Calculated properties

At the DFT-r2SCAN level, an O atom (bonded to 3 Ga; 3.98 Å from the defect) at interstitial H (charge -1; as H on metal; nearest metals Ga at 1.5 Å, Ga at 2.4 Å, Ga at 3.1 Å, Ga at 3.2 Å and Ga at 3.3 Å) in Ga2O3 in the amorphous phase (remark: not checked against measurements; a learned potential made the glass; usually not the lowest form at this charge; without the cell's charged background, about 0.2 eV higher per unit of positive charge; with the core hole its sign may differ) shows an initial-state oxygen 1s core-electron binding energy minus its mean value in the film without defects of -0.29 eV and an initial-state O 1s core-level binding energy shift relative to the same atom in the defect-free structure of -0.03 eV.
At the DFT-r2SCAN level, an O atom (bonded to 2 In, 1 Ga and 1 Zn; 2.67 Å from the defect) at an O vacancy with one H 4.1 Å away (charge +1; as H on metal; the missing O was bonded to 2 Ga and 1 Zn; the metals nearest to the vacant site are Zn at 2.0 Å, Ga at 2.5 Å, Ga at 3.3 Å, In at 3.6 Å and In at 3.7 Å) in amorphous InGaZnO4 of low density (4.75 g/cm³) (remark: not checked against measurements; a learned potential made the glass; includes a lasting rearrangement of the glass; without the cell's charged background, about 0.2 eV higher per unit of positive charge; with the core hole its sign may differ) shows an initial-state oxygen 1s core-electron binding energy minus its mean value in the film without defects of 0.79 eV and an initial-state O 1s core-level binding energy shift relative to the same atom in the defect-free structure of -0.15 eV.
According to DFT-r2SCAN, an O atom (bonded to 3 In and 1 Ga; 2.41 Å from the defect) at an O vacancy (charge +2; the missing O was bonded to 2 In, 1 Ga and 1 Zn; nearest metals In at 2.1 Å, Ga at 2.2 Å, In at 2.3 Å, Zn at 2.6 Å and In at 3.2 Å) in amorphous In-Ga-Zn oxide (In:Ga:Zn = 2:3:1) (remark: not checked against measurements; a learned potential made the glass; without the cell's charged background, about 0.2 eV higher per unit of positive charge; with the core hole its sign may differ) has an initial-state oxygen 1s core-electron binding energy minus its mean value in the film without defects of 0.18 eV and an initial-state O 1s core-level binding energy shift relative to the same atom in the defect-free structure of 0.43 eV.
At the DFT-r2SCAN level, an O atom (bonded to 1 Ga and 2 Zn; 3.72 Å from the defect) at an O vacancy holding one H (charge -1; as H on metal; the missing O was bonded to 1 Ga and 3 Zn; nearest metals Zn at 1.7 Å, Ga at 1.7 Å, Zn at 1.8 Å, Zn at 2.1 Å and Zn at 3.7 Å) in a-GaZnO (Ga:Zn = 1:1) (remark: not checked against measurements; a learned potential made the glass; it may ionize in a larger cell; metals trap two of the electrons; without the cell's charged background, about 0.2 eV higher per unit of positive charge; with the core hole its sign may differ) shows an initial-state oxygen 1s core-electron binding energy minus its mean value in the film without defects of -0.21 eV and an initial-state O 1s core-level binding energy shift relative to the same atom in the defect-free structure of -0.11 eV.
According to DFT-r2SCAN, an O atom (bonded to 1 In and 3 Ga; 2.93 Å from the defect) at an O vacancy holding one H (charge +1; as H on metal; the missing O was bonded to 1 In and 2 Ga; nearest metals Ga at 2.1 Å, In at 2.5 Å, Ga at 2.6 Å, Ga at 3.2 Å and Ga at 3.4 Å) in amorphous InGaZnO_x (In/Ga/Zn molar ratio 1/4/1) (remark: not checked against measurements; a learned potential made the glass; without the cell's charged background, about 0.2 eV higher per unit of positive charge; with the core hole its sign may differ) has an initial-state oxygen 1s core-electron binding energy minus its mean value in the film without defects of 0.02 eV and an initial-state O 1s core-level binding energy shift relative to the same atom in the defect-free structure of 0.04 eV.
According to DFT-r2SCAN, an O atom (bonded to 1 In and 2 Ga; 3.55 Å from the defect) at interstitial H (charge -1; as H on metal; nearest metals Ga at 1.5 Å, In at 2.7 Å, Ga at 2.8 Å, Ga at 3.5 Å and Ga at 3.6 Å) in a-InGaO (In:Ga = 1:2) (remark: not checked against measurements; a learned potential made the glass; usually not the lowest form at this charge; includes a lasting rearrangement of the glass; without the cell's charged background, about 0.2 eV higher per unit of positive charge; with the core hole its sign may differ) has an initial-state oxygen 1s core-electron binding energy minus its mean value in the film without defects of 0.04 eV and an initial-state O 1s core-level binding energy shift relative to the same atom in the defect-free structure of -0.08 eV.
At the DFT-r2SCAN level, an O atom (bonded to 1 Ga and 3 Zn; 3.09 Å from the defect) at an O vacancy (charge 0; the missing O was bonded to 1 Ga and 3 Zn; nearest metals Ga at 1.5 Å, Zn at 1.6 Å, Zn at 2.7 Å, Zn at 2.8 Å and Zn at 3.1 Å) in amorphous Ga-Zn oxide (Ga:Zn = 1:5) (remark: not checked against measurements; a learned potential made the glass; with the core hole its sign may differ) shows an initial-state oxygen 1s core-electron binding energy minus its mean value in the film without defects of 0.07 eV and an initial-state O 1s core-level binding energy shift relative to the same atom in the defect-free structure of -0.38 eV.
At the DFT-r2SCAN level, an O atom (bonded to 3 Ga; 2.64 Å from the defect) at an O vacancy holding one H (charge +1; as H on metal; the missing O was bonded to 2 Ga and 1 Zn; nearest metals Ga at 1.6 Å, Zn at 2.4 Å, Ga at 2.4 Å, Ga at 3.1 Å and Ga at 3.1 Å) in a-GaZnO (Ga:Zn = 2:1) (remark: not checked against measurements; a learned potential made the glass; without the cell's charged background, about 0.2 eV higher per unit of positive charge; with the core hole its sign may differ) shows an initial-state oxygen 1s core-electron binding energy minus its mean value in the film without defects of 0.45 eV and an initial-state O 1s core-level binding energy shift relative to the same atom in the defect-free structure of 0.09 eV.
At the DFT-r2SCAN level, an O atom (bonded to 1 In and 2 Ga; 3.10 Å from the defect) at an O vacancy with one H 3.3 Å away (charge -1; as H on metal; the missing O was bonded to 2 Ga and 1 Zn; the metals nearest to the vacant site are In at 1.5 Å, Ga at 1.8 Å, Zn at 2.1 Å, In at 3.2 Å and Ga at 3.3 Å) in amorphous InGaZnO_x (In/Ga/Zn molar ratio 1/2/1) (remark: not checked against measurements; a learned potential made the glass; metals trap two of the electrons, and in HSE06 such forms are almost never as stable as charge +1; without the cell's charged background, about 0.2 eV higher per unit of positive charge; with the core hole its sign may differ) shows an initial-state oxygen 1s core-electron binding energy minus its mean value in the film without defects of -0.40 eV and an initial-state O 1s core-level binding energy shift relative to the same atom in the defect-free structure of -0.17 eV.
According to DFT-r2SCAN, an O atom (bonded to 3 In; to 3 In and 1 Zn without the defect; 2.60 Å from the defect) at an O vacancy (charge +2; the missing O was bonded to 3 In and 1 Ga; nearest metals In at 2.2 Å, In at 2.3 Å, In at 2.5 Å, Ga at 2.6 Å and Ga at 3.1 Å) in amorphous InGaZnO_x (In/Ga/Zn molar ratio 2/1/3) (remark: not checked against measurements; a learned potential made the glass; without the cell's charged background, about 0.2 eV higher per unit of positive charge; with the core hole its sign may differ) has an initial-state oxygen 1s core-electron binding energy minus its mean value in the film without defects of -0.61 eV and an initial-state O 1s core-level binding energy shift relative to the same atom in the defect-free structure of -0.12 eV.
According to DFT-r2SCAN, an O atom (bonded to 3 In; 3.18 Å from the defect) at an O vacancy with one H 3.6 Å away (charge -1; as H on metal; the missing O was bonded to 3 In and 1 Zn; the metals nearest to the vacant site are In at 1.7 Å, In at 2.0 Å, In at 2.3 Å, In at 3.5 Å and In at 3.9 Å) in amorphous In-Ga-Zn oxide (In:Ga:Zn = 10:1:1) (remark: not checked against measurements; a learned potential made the glass; it may ionize in a larger cell; metals trap two of the electrons, and in HSE06 such forms are almost never as stable as charge +1; without the cell's charged background, about 0.2 eV higher per unit of positive charge; with the core hole its sign may differ) has an initial-state oxygen 1s core-electron binding energy minus its mean value in the film without defects of -0.81 eV and an initial-state O 1s core-level binding energy shift relative to the same atom in the defect-free structure of 0.00 eV.
At the DFT-r2SCAN level, an O atom (bonded to 2 In and 2 Zn; 3.16 Å from the defect) at interstitial H (charge -1; as H on metal; nearest metals Zn at 1.7 Å, In at 1.9 Å, Zn at 2.8 Å, Zn at 3.0 Å and Zn at 3.4 Å) in a-InZnO (In:Zn = 2:1) (remark: not checked against measurements; a learned potential made the glass; usually not the lowest form at this charge; includes a lasting rearrangement of the glass; without the cell's charged background, about 0.2 eV higher per unit of positive charge; with the core hole its sign may differ) shows an initial-state oxygen 1s core-electron binding energy minus its mean value in the film without defects of 0.03 eV and an initial-state O 1s core-level binding energy shift relative to the same atom in the defect-free structure of 0.00 eV.
According to DFT-r2SCAN, an O atom (bonded to 3 In and 1 Ga; 3.20 Å from the defect) at an O vacancy holding one H (charge +1; as H on metal; the missing O was bonded to 1 In and 2 Ga; nearest metals Ga at 1.6 Å, In at 2.2 Å, Ga at 2.8 Å, In at 3.4 Å and Ga at 3.6 Å) in a-InGaO (In:Ga = 1:1) (remark: not checked against measurements; a learned potential made the glass; includes a lasting rearrangement of the glass; without the cell's charged background, about 0.2 eV higher per unit of positive charge; with the core hole its sign may differ) has an initial-state oxygen 1s core-electron binding energy minus its mean value in the film without defects of 0.50 eV and an initial-state O 1s core-level binding energy shift relative to the same atom in the defect-free structure of 0.13 eV.
At the DFT-r2SCAN level, an O atom (bonded to 1 In and 2 Ga; 3.69 Å from the defect) at interstitial H (charge +1; as a hydroxyl; nearest metals Ga at 2.4 Å, Zn at 2.6 Å, In at 3.0 Å, Ga at 3.1 Å and Zn at 3.3 Å) in amorphous InGaZnO_x (In/Ga/Zn molar ratio 1/3/2) (remark: not checked against measurements; a learned potential made the glass; without the cell's charged background, about 0.2 eV higher per unit of positive charge; with the core hole its sign may differ) shows an initial-state oxygen 1s core-electron binding energy minus its mean value in the film without defects of 0.22 eV and an initial-state O 1s core-level binding energy shift relative to the same atom in the defect-free structure of 0.26 eV.
According to DFT-r2SCAN, an O atom (bonded to 1 In and 3 Zn; 3.36 Å from the defect) at interstitial H (charge +1; as a hydroxyl; nearest metals Zn at 2.3 Å, Zn at 2.3 Å, Zn at 2.6 Å, In at 2.6 Å and In at 2.8 Å) in a-InZnO (In:Zn = 1:1) (remark: not checked against measurements; a learned potential made the glass; without the cell's charged background, about 0.2 eV higher per unit of positive charge; with the core hole its sign may differ) has an initial-state oxygen 1s core-electron binding energy minus its mean value in the film without defects of -0.06 eV and an initial-state O 1s core-level binding energy shift relative to the same atom in the defect-free structure of 0.04 eV.
According to DFT-r2SCAN, an O atom (bonded to 4 Zn; 3.46 Å from the defect) at an O vacancy (charge +2; the missing O was bonded to 3 Zn; nearest metals Zn at 2.1 Å, Zn at 2.7 Å, Zn at 2.7 Å, Ga at 3.2 Å and Zn at 3.3 Å) in amorphous Ga-Zn oxide (Ga:Zn = 1:2) (remark: not checked against measurements; a learned potential made the glass; includes a lasting rearrangement of the glass; without the cell's charged background, about 0.2 eV higher per unit of positive charge; with the core hole its sign may differ) has an initial-state oxygen 1s core-electron binding energy minus its mean value in the film without defects of 0.29 eV and an initial-state O 1s core-level binding energy shift relative to the same atom in the defect-free structure of 0.65 eV.
According to DFT-r2SCAN, an O atom (bonded to 1 Ga and 3 Zn; 2.90 Å from the defect) at an O vacancy holding one H (charge +1; as H on metal; the missing O was bonded to 2 In and 1 Ga; nearest metals Ga at 1.8 Å, In at 2.5 Å, In at 2.5 Å, Zn at 3.2 Å and In at 3.6 Å) in amorphous In-Ga-Zn oxide (In:Ga:Zn = 5:1:6) (remark: not checked against measurements; a learned potential made the glass; without the cell's charged background, about 0.2 eV higher per unit of positive charge; with the core hole its sign may differ) has an initial-state oxygen 1s core-electron binding energy minus its mean value in the film without defects of 0.64 eV and an initial-state O 1s core-level binding energy shift relative to the same atom in the defect-free structure of 0.00 eV.
According to DFT-r2SCAN, an O atom (of a hydroxyl; neighbours In at 2.11 Å (which has 5 O), Ga at 2.18 Å (5 O), In at 2.29 Å (5 O); H at 0.978 Å; 0.98 Å from the defect) at interstitial H (charge -1; as a hydroxyl; nearest metals Ga at 2.5 Å, In at 2.6 Å, In at 2.7 Å, Ga at 2.8 Å and In at 3.5 Å) in a-InGaO (In:Ga = 2:1) (remark: not checked against measurements; a learned potential made the glass; it may ionize in a larger cell; metals trap two of the electrons, and in HSE06 such forms are almost never as stable as charge +1; without the cell's charged background, about 0.2 eV higher per unit of positive charge; with the core hole its sign may differ) has an initial-state oxygen 1s core-electron binding energy minus its mean value in the film without defects of 0.83 eV and an initial-state O 1s core-level binding energy shift relative to the same atom in the defect-free structure of 1.50 eV.
At the DFT-r2SCAN level, an O atom (bonded to 3 In; 2.92 Å from the defect) at an O vacancy holding one H (charge +1; as H on metal; the missing O was bonded to 3 In and 1 Ga; nearest metals In at 2.0 Å, In at 2.4 Å, Ga at 2.5 Å, In at 2.6 Å and In at 2.8 Å) in amorphous In-Ga oxide (In:Ga = 3:1) (remark: not checked against measurements; a learned potential made the glass; includes a lasting rearrangement of the glass; without the cell's charged background, about 0.2 eV higher per unit of positive charge; with the core hole its sign may differ) shows an initial-state oxygen 1s core-electron binding energy minus its mean value in the film without defects of -0.35 eV and an initial-state O 1s core-level binding energy shift relative to the same atom in the defect-free structure of 0.21 eV.
According to DFT-r2SCAN, an O atom (bonded to 1 In and 2 Zn; 1.99 Å from the defect) at interstitial H (charge -1; as a hydroxyl; nearest metals Zn at 2.4 Å, Zn at 2.9 Å, In at 2.9 Å, Zn at 2.9 Å and In at 3.0 Å) in a-InZnO (In:Zn = 1:3) (remark: not checked against measurements; a learned potential made the glass; it may ionize in a larger cell; metals trap two of the electrons, and in HSE06 such forms are almost never as stable as charge +1; includes a lasting rearrangement of the glass; without the cell's charged background, about 0.2 eV higher per unit of positive charge; with the core hole its sign may differ) has an initial-state oxygen 1s core-electron binding energy minus its mean value in the film without defects of 0.09 eV and an initial-state O 1s core-level binding energy shift relative to the same atom in the defect-free structure of 0.27 eV.
At the DFT-r2SCAN level, an O atom (bonded to 3 Ga; 2.87 Å from the defect) at interstitial H (charge -1; as H on metal; nearest metals Ga at 1.6 Å, Ga at 2.3 Å, Ga at 2.4 Å, Ga at 2.8 Å and Ga at 3.0 Å) in a-InGaO (In:Ga = 1:5) (remark: not checked against measurements; a learned potential made the glass; usually not the lowest form at this charge; without the cell's charged background, about 0.2 eV higher per unit of positive charge; with the core hole its sign may differ) shows an initial-state oxygen 1s core-electron binding energy minus its mean value in the film without defects of 0.05 eV and an initial-state O 1s core-level binding energy shift relative to the same atom in the defect-free structure of -0.24 eV.
At the DFT-r2SCAN level, an O atom (bonded to 4 In; 2.93 Å from the defect) at an O vacancy with one H 2.6 Å away (charge -1; as H on metal; the missing O was bonded to 4 In; the metals nearest to the vacant site are In at 1.8 Å, In at 2.1 Å, In at 2.3 Å, In at 3.0 Å and In at 3.9 Å) in In2O3 in the amorphous phase (remark: not checked against measurements; a learned potential made the glass; it may ionize in a larger cell; metals trap two of the electrons, and in HSE06 such forms are almost never as stable as charge +1; without the cell's charged background, about 0.2 eV higher per unit of positive charge; with the core hole its sign may differ) shows an initial-state oxygen 1s core-electron binding energy minus its mean value in the film without defects of 0.26 eV and an initial-state O 1s core-level binding energy shift relative to the same atom in the defect-free structure of -0.03 eV.
At the DFT-r2SCAN level, an O atom (bonded to 2 In, 1 Ga and 1 Zn; 2.62 Å from the defect) at interstitial H (charge -1; as H on metal; nearest metals Ga at 1.8 Å, In at 1.9 Å, Zn at 3.0 Å, In at 3.4 Å and In at 3.4 Å) in amorphous In-Ga-Zn oxide (In:Ga:Zn = 3:1:1) (remark: not checked against measurements; a learned potential made the glass; usually not the lowest form at this charge; without the cell's charged background, about 0.2 eV higher per unit of positive charge; with the core hole its sign may differ) shows an initial-state oxygen 1s core-electron binding energy minus its mean value in the film without defects of 0.42 eV and an initial-state O 1s core-level binding energy shift relative to the same atom in the defect-free structure of 0.09 eV.
At the DFT-r2SCAN level, an O atom (bonded to 4 Zn; 3.10 Å from the defect) at interstitial H (charge -1; as H on metal; nearest metals Zn at 1.7 Å, In at 2.0 Å, Zn at 2.7 Å, In at 2.8 Å and Zn at 2.9 Å) in amorphous In-Zn oxide (In:Zn = 1:2) (remark: not checked against measurements; a learned potential made the glass; usually not the lowest form at this charge; includes a lasting rearrangement of the glass; without the cell's charged background, about 0.2 eV higher per unit of positive charge; with the core hole its sign may differ) shows an initial-state oxygen 1s core-electron binding energy minus its mean value in the film without defects of -0.33 eV and an initial-state O 1s core-level binding energy shift relative to the same atom in the defect-free structure of -0.19 eV.
At the DFT-r2SCAN level, an O atom (bonded to 2 In and 1 Ga; 3.00 Å from the defect) at an O vacancy (charge +2; the missing O was bonded to 2 In, 1 Ga and 1 Zn; nearest metals In at 2.5 Å, Zn at 2.5 Å, In at 2.6 Å, Ga at 3.1 Å and Ga at 3.1 Å) in amorphous InGaZnO_x (In/Ga/Zn molar ratio 3/2/1) (remark: not checked against measurements; a learned potential made the glass; without the cell's charged background, about 0.2 eV higher per unit of positive charge; with the core hole its sign may differ) shows an initial-state oxygen 1s core-electron binding energy minus its mean value in the film without defects of -0.04 eV and an initial-state O 1s core-level binding energy shift relative to the same atom in the defect-free structure of 0.16 eV.
According to DFT-r2SCAN, an O atom (bonded to 4 In; 2.84 Å from the defect) at an O vacancy holding two H (charge +2; as one H on metal and a hydroxyl; the missing O was bonded to 2 In and 1 Zn; nearest metals Zn at 1.8 Å, In at 2.2 Å, In at 2.5 Å, In at 3.4 Å and In at 3.4 Å) in a-InZnO (In:Zn = 5:1) (remark: not checked against measurements; a learned potential made the glass; without the cell's charged background, about 0.2 eV higher per unit of positive charge; with the core hole its sign may differ) has an initial-state oxygen 1s core-electron binding energy minus its mean value in the film without defects of 0.37 eV and an initial-state O 1s core-level binding energy shift relative to the same atom in the defect-free structure of 0.35 eV.
According to DFT-r2SCAN, an O atom (bonded to 2 Ga and 1 Zn; 3.23 Å from the defect) at interstitial H (charge -1; as H on metal; nearest metals Ga at 1.5 Å, Ga at 2.7 Å, Ga at 2.8 Å, Ga at 3.2 Å and Zn at 3.4 Å) in a-GaZnO (Ga:Zn = 5:1) (remark: not checked against measurements; a learned potential made the glass; usually not the lowest form at this charge; without the cell's charged background, about 0.2 eV higher per unit of positive charge; with the core hole its sign may differ) has an initial-state oxygen 1s core-electron binding energy minus its mean value in the film without defects of -0.37 eV and an initial-state O 1s core-level binding energy shift relative to the same atom in the defect-free structure of 0.12 eV.
According to DFT-r2SCAN, an O atom (bonded to 4 Zn; 2.89 Å from the defect) at an O vacancy (charge 0; the missing O was bonded to 4 Zn; nearest metals Zn at 1.6 Å, Zn at 1.7 Å, Zn at 1.8 Å, Zn at 2.0 Å and Zn at 3.4 Å) in a-InZnO (In:Zn = 1:5) (remark: not checked against measurements; a learned potential made the glass; with the core hole its sign may differ) has an initial-state oxygen 1s core-electron binding energy minus its mean value in the film without defects of 0.24 eV and an initial-state O 1s core-level binding energy shift relative to the same atom in the defect-free structure of 0.11 eV.
At the DFT-r2SCAN level, an O atom (bonded to 1 In, 1 Ga and 1 Zn; 2.91 Å from the defect) at an O vacancy (charge +2; the missing O was bonded to 1 Ga and 2 Zn; nearest metals Zn at 2.3 Å, Zn at 2.4 Å, Ga at 2.5 Å, Zn at 2.9 Å and Ga at 3.0 Å) in amorphous InGaZnO_x (In/Ga/Zn molar ratio 1/3/6) (remark: not checked against measurements; a learned potential made the glass; without the cell's charged background, about 0.2 eV higher per unit of positive charge; with the core hole its sign may differ) shows an initial-state oxygen 1s core-electron binding energy minus its mean value in the film without defects of -0.15 eV and an initial-state O 1s core-level binding energy shift relative to the same atom in the defect-free structure of 0.19 eV.